## TiB2 (titanium diboride) in P6/mmm, No. 191, C_{i}, energetically preferred site, relative to C in diamond
RPBE on rescaled r2SCAN geometries results
remark: not checked against measurements
solution energy E_sol excluding zero-point energy: 5.90 eV

## CH2CF2(ads) → CHCF2(ads) + H(ads) on the Rh(100) surface
rev-vdW-DF2 results
remark: not checked against measurements
ΔE_rxn (species adsorbed separately): -0.04 eV

## interstitial H in amorphous In-Si oxide (In:Si = 14:1), Fermi level at the conduction band minimum, against ½H2
DD-PBE0 results
remark: a learned potential made the glass; not checked against measurements
std. dev. of formation energy over sites, q = +1: 0.16 eV
standard deviation of E_form across sites for q = -1 (only the hydride included at q = -1): 0.30 eV

## polar orthorhombic (Pca21) Hf0.25Zr0.75O2 with Al on 12.5% of the cation sites and compensating vacancies on 3.12% of the O sites, σ = 0, Zr21Hf7Al4O62 SQS (one configuration), monodomain, direction 1 = longest axis, direction 3 = +P defined from the fluorite structure
r2SCAN+rVV10 results
remark: not checked against measurements; a more distorted form of the stress-free polar phase is lower
C11: 274 GPa
C22: 351 GPa
C33: 317 GPa
C23: 103 GPa
C13: 63 GPa
C12: 110 GPa

## Ru (ruthenium) in P6_3/mmc, No. 194, ordered alloy formed by replacing 1 out of every 16 Ru atoms with Cr, neutral Ru15Cr supercell, space group P-6m2, uniaxial tension along [0001], all other stress components relaxed
DFT-r2SCAN results
lateral strain ε_lat normal to the plane containing the load axis and [2-1-10] at 15% longitudinal tensile strain: -2.4 %

## 2H-molybdenum diselenide, Sc_{Mo}, μi = μi(pure element) for every species
r2SCAN+rVV10 with HSE06 band edges results
remark: not checked against measurements
defect formation energy E^f for a mid-gap Fermi level: -0.56 eV
favoured charge state with the Fermi energy at the middle of the band gap: -1 e

## InAl7N8 in Cm, K on Al's site, an ordered alloy, on the 2a site with 4 N neighbours at a mean 1.91 Å
DFT-HSE06 results
remark: a lower state may be missing; the host's gap may be too narrow
donor level (+/0) above Ev: 0.88 eV
donor level (+/0) below Ec: 3.66 eV
acceptor level (0/−) above Ev: 1.35 eV
acceptor level (0/−) below Ec: 3.19 eV

## Ge diffusion along the coincidence-site-lattice interface between Rh(111) and O-terminated α-quartz SiO2(0001), 13:4 coincidence cell, rotation angle 13.9°, SiO2 strained by -1.5% and -1.5%
RPBE results
remark: the same calculation in r2SCAN missed its lab check; an idealized interface; metastable, as the host can rebuild around the defect
activation energy Q for diffusion parallel to [-101], incl. any defect formation: 1.89 eV
activation energy Q for diffusion parallel to [1-21], incl. any defect formation: 1.89 eV
activation energy in the easiest direction minus the bulk value: -0.97 eV
lowest grain-boundary diffusion activation energy relative to bulk, including the segregation energy: -1.74 eV